Simulation summary

[r2SCAN on r2SCAN+rVV10 geometries] amorphous Zr2Al2O7, one triplet O2 molecule, at one cell's lowest site, centred 1.71 Å from the nearest atom of the undisturbed glass, closest contact O to O 2.21 Å (remark: not checked against measurements; a learned potential made the glass; the search can miss sites where the gas takes an electron or reacts; the gas is partly an ion, which semilocal DFT favours; some of the gas's spin passes to the glass): incorporation energy E_inc (free-gas reference, negative means bound) = 1.89 eV